First-principles data

[DFT (LDA)] Si4TiV(001) (P2/c), 8.7 Å film: work function = 4.87 eV